Calculated properties

reaction Ta((CH3)3CN)(N(CH3)2)3(NH2)* → Ta((CH3)3CN)(HN(CH3)2)(N(CH3)2)2(NH)* on N-terminated ε-TaN(10-11) | harmonic transition-state theory on rev-vdW-DF2 (remark: this method missed its lab check on barriers) | base-10 logarithm of the forward reaction rate constant in s⁻¹ at 200 °C: 0.0 | base-10 logarithm of the forward reaction rate constant in s⁻¹ at 300 °C: 2.1 | base-10 logarithm of the forward reaction rate constant in s⁻¹ at 400 °C: 3.7 | log10 of the reverse rate coefficient in s⁻¹ at 300 °C: 2.2
the reaction SiCl2F* → SiClF* + Cl* on Si-terminated Mo3Si(110) | harmonic transition-state theory on rev-vdW-DF2 (remark: this method missed its lab check on barriers) | base-10 logarithm of the forward reaction rate constant in s⁻¹ at 200 °C: 9.3 | base-10 logarithm of the forward reaction rate constant in s⁻¹ at 300 °C: 9.9 | base-10 logarithm of the forward reaction rate constant in s⁻¹ at 400 °C: 10.4 | base-10 logarithm of the per-site reverse rate constant in s⁻¹ at 300 °C and unit coverages: 11.4
the reaction RhCl(PF3)* → RhCl* + PF3* on Rh(111) precovered with 6.0 O per nm², 1.01 nm² cell | harmonic transition-state theory on RPBE//rev-vdW-DF2 (remark: the barrier may be too high, as the path starts above the reactants' lowest state; the layer rearranges into a higher form than its reference, and a lower one may exist; the barrier may be too low, as DFT didn't follow the whole path) | base-10 logarithm of the forward reaction rate constant in s⁻¹ at 200 °C: -0.4 | base-10 logarithm of the forward reaction rate constant in s⁻¹ at 300 °C: 1.9 | base-10 logarithm of the forward reaction rate constant in s⁻¹ at 400 °C: 3.5 | base-10 logarithm of the per-site reverse rate constant in s⁻¹ at 300 °C and unit coverages: -0.4
surface reaction HCOOH_ads → COOH_ads + H_ads on single-crystal W(110) | harmonic transition-state theory on rev-vdW-DF2 (remark: this method missed its lab check on barriers) | base-10 logarithm of the forward reaction rate constant in s⁻¹ at 200 °C: 9.6 | base-10 logarithm of the forward reaction rate constant in s⁻¹ at 300 °C: 10.3 | base-10 logarithm of the forward reaction rate constant in s⁻¹ at 400 °C: 10.9 | base-10 logarithm of the per-site reverse rate constant in s⁻¹ at 300 °C and unit coverages: 5.0 | log10 of the reaction probability per gas-surface collision at 300 °C: 0.0
the reaction Al(CH3)2F* → Al(CH3)F* + CH3* on Mo(111) | harmonic transition-state theory on rev-vdW-DF2 (remark: this method missed its lab check on barriers; the saddle has no imaginary mode on a rigid slab) | base-10 logarithm of the forward reaction rate constant in s⁻¹ at 200 °C: 7.5 | base-10 logarithm of the forward reaction rate constant in s⁻¹ at 300 °C: 8.4 | base-10 logarithm of the forward reaction rate constant in s⁻¹ at 400 °C: 9.0 | base-10 logarithm of the per-site reverse rate constant in s⁻¹ at 300 °C and unit coverages: 9.2 | log10 of the reaction probability per gas-surface collision at 300 °C: 0.0
decomposition of adsorbed AlH(CH3)I to adsorbed AlHI and adsorbed CH3 on Al/Sc-terminated Al3Sc(111) | harmonic transition-state theory on RPBE//rev-vdW-DF2 | base-10 logarithm of the forward reaction rate constant in s⁻¹ at 200 °C: 2.2 | base-10 logarithm of the forward reaction rate constant in s⁻¹ at 300 °C: 4.0 | base-10 logarithm of the forward reaction rate constant in s⁻¹ at 400 °C: 5.2 | base-10 logarithm of the per-site reverse rate constant in s⁻¹ at 300 °C and unit coverages: 6.6 | log10 of the reaction probability per gas-surface collision at 300 °C: -4.1
C2H5* → C2H4* + H* on the Si-terminated CoSi2(111) surface | harmonic transition-state theory on RPBE//rev-vdW-DF2 (remark: the barrier may be too low, as DFT didn't follow the whole path) | base-10 logarithm of the forward reaction rate constant in s⁻¹ at 200 °C: -2.0 | base-10 logarithm of the forward reaction rate constant in s⁻¹ at 300 °C: 0.5 | base-10 logarithm of the forward reaction rate constant in s⁻¹ at 400 °C: 2.2 | base-10 logarithm of the per-site reverse rate constant in s⁻¹ at 300 °C and unit coverages: 6.3
reaction NiCp(NO)* → Ni(NO)* + (Cp)* on Al/Ni-terminated NiAl(110) | harmonic transition-state theory on optB88-vdW//rev-vdW-DF2 (remark: the same calculation in rev-vdW-DF2 missed its lab check on barriers) | base-10 logarithm of the forward reaction rate constant in s⁻¹ at 200 °C: -3.9 | base-10 logarithm of the forward reaction rate constant in s⁻¹ at 300 °C: -1.0 | base-10 logarithm of the forward reaction rate constant in s⁻¹ at 400 °C: 1.1 | base-10 logarithm of the per-site reverse rate constant in s⁻¹ at 300 °C and unit coverages: 9.2 | log10 of the reaction probability per gas-surface collision at 300 °C: -0.1
the reaction Si2H6* → SiH3SiH2* + H* on Si-terminated C54-TiSi2(111) | harmonic transition-state theory on optB88-vdW//rev-vdW-DF2 (remark: the same calculation in rev-vdW-DF2 missed its lab check on barriers) | base-10 logarithm of the forward reaction rate constant in s⁻¹ at 200 °C: 11.9 | base-10 logarithm of the forward reaction rate constant in s⁻¹ at 300 °C: 12.0 | base-10 logarithm of the forward reaction rate constant in s⁻¹ at 400 °C: 12.1 | base-10 logarithm of the per-site reverse rate constant in s⁻¹ at 300 °C and unit coverages: 9.4 | log10 of the reaction probability per gas-surface collision at 300 °C: -0.1
the reaction SiCl(CH3)3* → Si(CH3)3* + Cl* on Ni(111) | harmonic transition-state theory on r2SCAN+rVV10//rev-vdW-DF2 (remark: the same calculation in rev-vdW-DF2 missed its lab check on barriers) | base-10 logarithm of the forward reaction rate constant in s⁻¹ at 200 °C: 4.6 | base-10 logarithm of the forward reaction rate constant in s⁻¹ at 300 °C: 5.9 | base-10 logarithm of the forward reaction rate constant in s⁻¹ at 400 °C: 6.8 | base-10 logarithm of the per-site reverse rate constant in s⁻¹ at 300 °C and unit coverages: -1.8 | log10 of the reaction probability per gas-surface collision at 300 °C: -4.3
hydrogen transfer from adsorbed CH2CHCHC to the Si-terminated TiSi(210) surface (b < c < a setting) to form adsorbed CHCHCHC | harmonic transition-state theory on rev-vdW-DF2 (remark: this method missed its lab check on barriers) | base-10 logarithm of the forward reaction rate constant in s⁻¹ at 200 °C: 6.4 | base-10 logarithm of the forward reaction rate constant in s⁻¹ at 300 °C: 7.5 | base-10 logarithm of the forward reaction rate constant in s⁻¹ at 400 °C: 8.3 | base-10 logarithm of the per-site reverse rate constant in s⁻¹ at 300 °C and unit coverages: 3.5
Langmuir–Hinshelwood step NH* + O* → OH* + N* on Al/Rh-terminated RhAl(110) | harmonic transition-state theory on RPBE//rev-vdW-DF2 | log10 of the forward rate coefficient in s⁻¹ per surface site at 200 °C, for unit coverages of the reactants: -8.3 | log10 of the forward rate coefficient in s⁻¹ per surface site at 300 °C, for unit coverages of the reactants: -4.6 | log10 of the forward rate coefficient in s⁻¹ per surface site at 400 °C, for unit coverages of the reactants: -2.0 | base-10 logarithm of the per-site reverse rate constant in s⁻¹ at 300 °C and unit coverages: 4.6
conversion of cyclo[CH2CH2CHCHCH] to cyclopentadiene and atomic hydrogen (all species adsorbed) on the hafnium/nitrogen-terminated (100) plane of HfN | harmonic transition-state theory on RPBE//rev-vdW-DF2 (remark: the program warned about an electronic state) | base-10 logarithm of the forward reaction rate constant in s⁻¹ at 200 °C: 4.2 | base-10 logarithm of the forward reaction rate constant in s⁻¹ at 300 °C: 5.8 | base-10 logarithm of the forward reaction rate constant in s⁻¹ at 400 °C: 7.0 | base-10 logarithm of the per-site reverse rate constant in s⁻¹ at 300 °C and unit coverages: 4.7
reaction NH3* + F* → NH2* + HF* on Al-terminated Al3Ta(110) | harmonic transition-state theory on r2SCAN+rVV10//rev-vdW-DF2 (remark: the same calculation in rev-vdW-DF2 missed its lab check on barriers; a lower minimum lies just before the saddle) | log10 of the forward rate coefficient in s⁻¹ per surface site at 200 °C, for unit coverages of the reactants: -3.2 | log10 of the forward rate coefficient in s⁻¹ per surface site at 300 °C, for unit coverages of the reactants: -0.5 | log10 of the forward rate coefficient in s⁻¹ per surface site at 400 °C, for unit coverages of the reactants: 1.4
the reaction COOH* → CO* + OH* on Si-terminated IrSi(011) (axes b < a < c) | harmonic transition-state theory on rev-vdW-DF2 (remark: this method missed its lab check on barriers; the saddle is mainly another motion than the bond's breaking) | base-10 logarithm of the forward reaction rate constant in s⁻¹ at 200 °C: 3.1 | base-10 logarithm of the forward reaction rate constant in s⁻¹ at 300 °C: 5.0 | base-10 logarithm of the forward reaction rate constant in s⁻¹ at 400 °C: 6.2 | base-10 logarithm of the per-site reverse rate constant in s⁻¹ at 300 °C and unit coverages: -3.6
CH3CH2CH2* -> CH3CHCH2* + H* on PtSi(011) with Si termination, in the b < a < c setting | harmonic transition-state theory on r2SCAN+rVV10//rev-vdW-DF2 (remark: the same calculation in rev-vdW-DF2 missed its lab check on barriers) | base-10 logarithm of the forward reaction rate constant in s⁻¹ at 200 °C: 0.4 | base-10 logarithm of the forward reaction rate constant in s⁻¹ at 300 °C: 2.6 | base-10 logarithm of the forward reaction rate constant in s⁻¹ at 400 °C: 4.1 | base-10 logarithm of the per-site reverse rate constant in s⁻¹ at 300 °C and unit coverages: -0.1